Q: What does r2SCAN with HSE06 band edges give for an As vacancy (V_As) in BaAs2O6 (C2/c) (4e position (0, 0.69, 0.25), grown under conditions most conducive to this defect)?
A: The E_form (E_F at midgap) is 5.17 eV.

Task: estimate the r2SCAN+rVV10 result for a neutral Se vacancy (V_Se) in CuIn2PSe2 (I-4m2) (under selenium-rich conditions).
Answer: E_f (unrelaxed) 3.59 eV and variation of the total magnetic moment 0.0 μ_B

Task: estimate the r2SCAN meta-GGA result for the (100) surface plane of Na2MgCl4 (Pbam) (Cl-terminated, with Cl and Na beneath).
Answer: vertical relaxation of surface chlorine (negative towards the centre of the slab) -0.11 Å

Q: What does r2SCAN with HSE06 band edges give for an As-for-S substitution (As_S) in KPt2S3 (R-3m) (at the allowed chemical potentials that minimize its formation energy)?
A: The E_form (E_F at midgap) is 1.29 eV.

Q: What does HSE06 hybrid DFT give for Ta on Sn's site next to a vacancy of Sn in rutile SnO2 (P42/mnm) (remark: Ta_Sn–v_Sn can rearrange into a lower defect)?
A: The transition level ε(2−/3−) measured from the VBM is 2.20 eV and the transition level ε(2−/3−) measured down from the CBM is 0.64 eV.

Q: What does r2SCAN+rVV10 give for a random alloy of ZrS1.487O0.513 (P-3m1)?
A: The mean Zr–S NN distance is 2.57 Å and the mean Zr–O NN distance is 2.11 Å.

Q: What does r2SCAN with HSE06 band edges give for In vacancy in CuAu-ordered InGaP2 (P-4m2) (in the growth that favours it most)?
A: The E_f(q = -3, E_F = E_VBM) is 5.98 eV.

Task: estimate the r2SCAN meta-GGA result for the (20-1) surface plane of NbO2 (C2/m) (NbO-terminated, with O beneath).
Answer: vertical relaxation of surface oxygen (negative towards the centre of the slab) 0.06 Å and vertical relaxation of surface niobium (negative towards the centre of the slab) -0.45 Å

Q: What does r2SCAN meta-GGA give for a randomly substituted solid solution of YNbxTa1−xO4 (x = 0.75) (C2/c)?
A: The atomic volume is 12.3 Å3/atom.

Q: What does r2SCAN with HSE06 band edges give for an O vacancy (V_O) in scheelite-type HfGeO4 (remark: further charges may be stable)?
A: The transition level ε(2+/0) measured from the VBM is 2.79 eV and the transition level ε(2+/0) measured down from the CBM is 3.43 eV.

Task: estimate the r2SCAN meta-GGA result for a randomly substituted solid solution of Mo3SeTe3 (R-3).
Answer: atomic volume 25.4 Å3/atom

Q: What does HSE06 hybrid DFT give for the (110) surface plane of Ag2PdIrF8 (P-1) (F-terminated, with F, F and AgF beneath, from the bulk band edges)?
A: The ionisation energy is 7.80 eV.